compound, symmetry, system, functional, remark, result, measured
Ce3PbP, "Pm-3m, #221", -, DFT (PBE), -, net magnetic moment μ 0.52 μ_B/atom, -
Ru2GeSi, P21, -, r2SCAN meta-GGA, -, E_f -0.45 eV atom⁻¹, -
La9Cu2S8, R-3m, -, r2SCAN meta-GGA, -, V/N 24.9 Å^3/atom, -
K2Si2O5, "Aea2, #41", -, r2SCAN meta-GGA, -, net magnetic moment μ 0.00 μ_B/atom, -
Ni3O2(BO3), "P2/m, #10", -, r2SCAN+U, -, E_f -1.61 eV atom⁻¹, -
CaCu4Ga, "P-6m2, #187", -, r2SCAN meta-GGA, -, E_f -0.21 eV atom⁻¹, -
SmAu2In, "Fm-3m, #225", -, PBEsol with Hubbard-I f levels, -, calculated energy gap within Hubbard-I (either gapless or with a 4f level as a gap edge) 0.0 eV, -
LiVO2F2, I41md, -, HSE06 hybrid DFT, -, calculated Eg^dir 2.91 eV, -
Ba5Ta4S15, "P63/mmc, #194", -, HSEsol, -, E_f -1.68 eV atom⁻¹, -
Sr2NiH5, "I4mm, #107", -, r2SCAN meta-GGA, -, D_calc 3.85 g cm⁻³; energy relative to competing phases 12 meV per atom; crystal binding energy relative to isolated atoms 3.02 eV atom⁻¹, -
Tl2InCrF6, "Fm-3m, #225", -, r2SCAN+U, -, net magnetic moment μ 0.00 μ_B/atom, -
SiO2, "Cmc21, #36", -, r2SCAN meta-GGA, -, electronic part of the relative permittivity at the r²SCAN level 1.98, "SiO2 (α-quartz, P3121): electronic permittivity = 2.4"
Na5Cu2Ni3O10, "C2/m, #12", -, r2SCAN+U, the magnetic order is undecided, net magnetic moment μ 0.00 μ_B/atom, -
Li2GaCrO4, "P2/c, #13", -, r2SCAN+U, -, D_calc 4.72 g cm⁻³; energy relative to competing phases 22 meV per atom, -
VN2Br2, Immm, -, r2SCAN+rVV10, -, E_f -0.82 eV atom⁻¹, -
cubic perovskite KBiO3, "Pm-3m, #221", -, r2SCAN meta-GGA, -, E_f -1.22 eV atom⁻¹, -
RbFeO2, "Pna21, #33", -, r2SCAN+U, -, D_calc 4.17 g cm⁻³; energy relative to competing phases 7 meV per atom, -
MnFeIr4, P4mm, -, r2SCAN meta-GGA, -, E_f -0.18 eV atom⁻¹, -
Sr2TlIn, "Fm-3m, #225", without spin polarization, r2SCAN meta-GGA, -, calculated bandgap 0.00 eV, -
HClO, "R-3, #148", -, r2SCAN+D4, -, E_f -0.40 eV atom⁻¹, -
KNiO2, "Pmmn, #59", -, r2SCAN+U, -, largest local moment 1.78 μ_B; volume magnetization μ0M 0.00 T; energetic preference for ferromagnetism over the lowest-lying alternative ordering -128.7 meV per magnetic atom, -
tetragonal Fe2B, "I4/mcm, #140", -, r2SCAN meta-GGA, -, E_f -0.24 eV atom⁻¹, formation enthalpy = -71.2 kJ/mol (tetragonal)
Li3Y3Sb4, "I-43d, #220", -, r2SCAN+rVV10, -, E_f -0.86 eV atom⁻¹, -
PaPtGe, "F-43m, #216", -, r2SCAN meta-GGA, -, E_f -0.82 eV atom⁻¹, -